Simulation summary

compound & space group & case & functional & remark & result \\
\hline
Cu2CaGeTe4 & I-4 & - & r2SCAN & doubtful: the gap is so narrow that the bands may be inverted & average electron effective mass 0.06 m_0 \\
Ca8Co & Fm-3m & +1.5% uniaxial strain along [110] & HSE12s & doubtful & density of states within about 0.2 eV of the Fermi energy 0.619 states/eV per atom \\
ScPtCuAl & F$\bar{4}$3m & - & MACE-MPA-0 (machine-learned potential) & - & mean atomic volume 16 Å^3/atom \\
Au$_{2}$InAsSe$_{4}$ & I$\bar{4}$ & - & MN15-L & doubtful & hole effective mass m$_{h}$* harmonically averaged over directions 0.709 m_0 \\
Ta$_{3}$Pd$_{2}$ & I4/mmm & +3% (100) biaxial strain, out-of-plane dimension fixed & r2SCAN & - & density of states within about 0.2 eV of the Fermi energy 0.702 states/eV per atom; strain-induced change in total energy 37.16 meV atom⁻¹; average in-plane stress (tensile positive) 10.95 GPa \\
ordered Ba$_{0.5}$Sr$_{0.5}$HfO$_{3}$ & Fm$\bar{3}$m & - & r2SCAN+rVV10 & doubtful & hole effective mass m$_{h}$* harmonically averaged over directions 1.278 m_0 \\
Sc3CoPb3Ge2 & P-62m & - & HSE06 & - & computed energy gap 0.0 eV \\
K$_{3}$Na$_{2}$AuO$_{2}$Te & P$\bar{4}$m2 & -2% isotropic strain within the (001) plane & HSE06 & - & computed min. direct gap 2.884 eV; hole effective mass m$_{h}$* harmonically averaged over directions 1.004 m_0; strain-induced change in total energy 3.669 meV atom⁻¹; average in-plane stress (tensile positive) -1.128 GPa \\
NbPt$_{2}$Co & P4/mmm & - & LDA & - & mean atomic volume 14 Å^3/atom \\
TiRhCoTl & I-4m2 & on the lattice of TiRhCoCd & PBEsol & - & net magnetic moment μ 0.2 μ_B/atom \\
Y$_{2}$Si$_{2}$O$_{7}$ (YPS) & P2$_{1}$/m & +6.75% shear deformation between [001] and [010] & PBEsol & - & hole effective mass m$_{h}$* harmonically averaged over directions 4.545 m_0; strain-induced change in total energy 14.26 meV atom⁻¹; stress in shear 5.253 GPa \\
AlCo$_{3}$ & Pm$\bar{3}$m & -1.5% isotropic strain within the (001) plane & PBEsol+SOC & - & net magnetic moment μ 0.9 μ_B/atom \\